DFT results

At the SG4 level, Pt4Sr4Y [C2/m, no. 12] (remark: doubtful: it includes the strain energy of another functional's geometry) shows an E_f of -0.64 eV/atom.
According to DFT (r2SCAN), the neutral Si vacancy (site 3 of 11) in ordered Ge0.0625Si0.9375 [Amm2, no. 38] (32-atom simulation cell, Si-rich chemical potentials) has an energy of formation of 3.78 eV.
At the DFT (r2SCAN) level, Sr on the Rh site in Rh3W [P63/mmc, no. 194] (doped with 16.7% strontium) shows a mean dopant-site bond length (CN = 12) of 2.992 angstrom and a relative change in volume per atom of 17.13 %.
At the DFT (r2SCAN) level, Bi on the Sb site in ordered LaAs0.5Sb0.5 [R-3m, no. 166] (1 of 7 replaced) shows a lattice constant a of 4.503 angstrom, a lattice constant c of 22.22 angstrom, a mean dopant-site bond length (CN = 6) of 3.279 angstrom and a relative change in volume per atom of 0.333 %.
At the LAK level, GeHfO4 [P4/nbm, no. 125] shows a reflectivity at 589 nm of 12.11 %, an index of refraction at 589 nm of 2.067, an imaginary refractive index (589 nm) of 0.000, an index of refraction at 193 nm of 2.721 and an imaginary refractive index (193 nm) of 0.361.
According to DFT (r2SCAN), the (010) facet of ordered Mg0.5Cd0.5S [Pmc21, no. 26] (film 21.1 angstroms in thickness) has an E_vac − E_CBM of 3.94 eV.
At the DFT-PBEsol level, Ag substituting for Ni (site 1 of 5) in VNi14Ga [P4/mmm] (1 in 28) shows a density of states within about 0.4 eV of the Fermi energy of 1.317 states/eV per atom, a spin polarization near EF of -33.08 %, a M_tot per cell of 8.082 Bohr magnetons and a maximum site-projected spin moment of 0.679 Bohr magnetons.
At the SCAN+rVV10 level, the neutral Cr vacancy in Cr4TaW [F-43m, no. 216] (24-atom host supercell, chemical potentials taken from the elemental phases) shows an energy of formation of 2.02 eV.
At the hybrid DFT (HSE06) level, the (10-10) facet of Au3MgPd3 [P63/m, no. 176] (film 12.8 angstroms in thickness) (remark: doubtful: it includes the strain energy of another functional's geometry) shows a surface formation energy of 1.17 J m-2.
According to PBEsol+SOC, a (110) slab of FeSi (roughly 14 Å in thickness, outermost Fe sites occupied by Mn) has a net magnetization of 0.20 μ_B/atom.
At the DFT (r2SCAN) level, a neutral Zr vacancy (17-fold site) in Zr5Ge3O [P63/mcm] (36-atom cell) shows a maximum host-atom displacement Δr_max of 0.173 angstrom.
According to mTASK, Cd2STe3Zn2 [Cmm2, no. 35] has a conduction-band effective mass of 0.16 m0.
According to DFT (r2SCAN), Cl substituting for S in CuIn3P2S2 [P-4m2] (1 in 8) has an energy of substitution of 0.70 eV.
According to DFT (r2SCAN), AlC3Y3 [Pmma, no. 51] has a lattice constant a of 7.050 angstrom, a unit-cell parameter b of 3.582 angstrom and a lattice constant c of 9.970 angstrom.
According to SOGGA, the (10-10) facet of PtSnY [P-62m, no. 189] (film 12.9 angstroms in thickness) (remark: doubtful: it includes the strain energy of another functional's geometry) has a surface formation energy of 1.53 J m-2.
According to r2SCAN+rVV10, the (100) surface of CoNiSi2 [P21] (13.2 Å film) has a computed E_gap of 0.00 eV.
According to PET-OMAD-S (machine-learned potential), SiTi5 [Cmmm, no. 65] has a cell volume per atom of 15.6 Å³ per atom.
At the DFT (LDA) level, the (11-20) facet of BN2Sc [P3m1, no. 156] (film 6.1 angstroms in thickness) shows a VBM depth below vacuum of 3.11 eV.
According to PBEsol+SOC, the (110) facet of Au3TiZn2 [P4/mmm, no. 123] (film 4.3 angstroms in thickness) has a computed E_gap of 0.00 eV.
According to DFT (r2SCAN), Mg substituting for Zn in ZrCo2Zn [P4/mmm] (1 in 8) has a density of states within about 0.4 eV of the Fermi energy of 0.309 states/eV per atom.
According to hybrid DFT (HSE06), Mo on the Ti site in SnTi2Zn5 [Pbam, no. 55] (1 of 8 replaced) has an energy of substitution of 0.90 eV.
At the HISS level, the (010) facet of FrHPo [Amm2, no. 38] (film 9.4 angstroms in thickness) shows a surface formation energy of 0.19 J m-2.
According to DFT (LDA), the (11-20) surface of SrAgCu [P-6m2] (8.9 Å film) (remark: doubtful: it includes the strain energy of another functional's geometry) has a surface formation energy of 1.12 J m-2.
According to DFT (LDA), the (001) facet of BCrZr [P4/nmm, no. 129] (film 20.1 angstroms in thickness) has a computed E_gap of 0.00 eV.